ordered Hf0.5Zr0.5I2Cl (space group C2) (+2% biaxial strain in the (001) plane) was studied in r2SCAN+D3(BJ), where its maximum first-shell bond length around hafnium equals 2.509 Å and its perpendicular strain ε_⊥ along the (001) normal equals -0.242 %.

Within r2SCAN, Rh5Hf (space group Cmmm) (+1.5% biaxial strain in the (100) plane) is found to have a maximum first-shell bond length around hafnium of 2.839 Å and a perpendicular strain ε_⊥ along the (100) normal of -1.538 %.

AlHfGe (space group Cmcm) (-1.5% biaxial strain in the (001) plane) was studied in r2SCAN, where its maximum first-shell bond length around hafnium equals 3.264 Å and its perpendicular strain ε_⊥ along the (001) normal equals 1.437 %.

Within HSE06+D3, HfZrSeO5 (space group Pm) (-1.5% uniaxial strain along [010]) is found to have a maximum first-shell bond length around hafnium of 2.198 Å and an avg. transverse strain ε_T of 0.546 %.

Within r2SCAN, Hf7AlC2N2 (space group Pmm2) (at 8 GPa) is found to have a maximum first-shell bond length around hafnium of 2.345 Å and a volume change of -3.784 %.

Hf2Ga3 (space group Cmcm) was studied in PBEsol, where its maximum first-shell bond length around hafnium equals 3.091 Å.

HfWO5 (space group Pm) (+2% biaxial strain in the (001) plane) was studied in r2SCAN, where its maximum first-shell bond length around hafnium equals 2.230 Å and its perpendicular strain ε_⊥ along the (001) normal equals -1.108 %.

Rb2Ag2HfTe4 (space group C2/m) (+1% biaxial strain in the (001) plane) was studied in r2SCAN, where its maximum first-shell bond length around hafnium equals 2.971 Å and its perpendicular strain ε_⊥ along the (001) normal equals -0.769 %.

Within r2SCAN, hafnium sesquioxide (Hf2O3) (space group C2/m) (+1.5% uniaxial strain along [010]) is found to have a maximum first-shell bond length around hafnium of 2.232 Å and an avg. transverse strain ε_T of -0.541 %.

Within r2SCAN, HfMo3N4 (space group C2/m) (-2% uniaxial strain along [001]) is found to have a maximum first-shell bond length around hafnium of 2.240 Å and an avg. transverse strain ε_T of 0.454 %.

C49 hafnium digermanide was studied in r2SCAN, where its maximum first-shell bond length around hafnium equals 3.125 Å.